First-principles data

formula; symmetry; theory; result; expt.
hcp Re; P63/mmc; r2SCAN; "density of states within about 0.2 eV of the Fermi energy 0.802 states/eV per atom; mean Fermi speed 5.713 10⁵ m/s; melting temperature 2685 K"; melting point = 3453 K (ε)
Al4Cu2NiAg; Pmmm; r2SCAN; density of states within about 0.2 eV of the Fermi energy 0.198 states/eV per atom; -